formula; space group; theory; result
monoclinic Ba₂CaLaSb₃; Cc; r2SCAN+rVV10; cell volume per atom 36.1 Å³/atom
CuGaCl4; P-42c; rev-vdW-DF2; magnetic moment 0.00 μ_B/atom